r2SCAN+rVV10 gives Cd2Si2SbAs3 (Pc) a shear modulus of 31 GPa and a modulus of elasticity in tension of 81 GPa.
r²SCAN predicts that trigonal HfBaSi3O9 (No. 150) has a shear modulus of 43 GPa and a modulus of elasticity in tension of 108 GPa.
r²SCAN predicts that triclinic Ir15Os3W14 (No. 1) has a shear modulus of 209 GPa and a modulus of elasticity in tension of 527 GPa.
r2SCAN+rVV10 predicts that orthorhombic ZnTi2CsSb5 (No. 65) has a shear modulus of 14 GPa and a modulus of elasticity in tension of 37 GPa.
r2SCAN+rVV10 gives K2MgNb2O4F6 (Fmm2) a shear modulus of 37 GPa and a modulus of elasticity in tension of 93 GPa.
r2SCAN+D3 gives hexagonal IrBa3 (No. 193) a shear modulus of 5 GPa and a modulus of elasticity in tension of 13 GPa.
r2SCAN+D4 gives trigonal Bi5Pt2La5 (No. 164) a shear modulus of 28 GPa and a modulus of elasticity in tension of 73 GPa.
r²SCAN predicts that cubic ZnH2O (No. 198) has a shear modulus of 15 GPa and a modulus of elasticity in tension of 40 GPa.